crystal & case & method & remark & equivalent sphere diameter below which it is more stable than the rutile (P42/mnm) phase (at that phase's density) [nm] \\
\hline
Wulff-shaped particle of α-PbO2-type (Pbcn) GeO2 & Δμ(H2O) = -1.5 eV vs. the isolated molecule at 0 K, from bulk and surface energy terms alone & LDA on r2SCAN+rVV10 geometries & the same calculation in r2SCAN+rVV10 missed its lab check; rough under about 2 nm & 1.5 \\